Simulation summary

Formula	Space group	Method	Colour CIELAB (L*)	Colour CIELAB (a*)	Colour CIELAB (b*)	Colour CIELAB (C*)
Sc<sub>4</sub>NiRu<sub>2</sub>In	R-3m	r²SCAN	70	-1	-1	1
V<sub>5</sub>Ru<sub>2</sub>	C2/m	r²SCAN	82	1	-1	1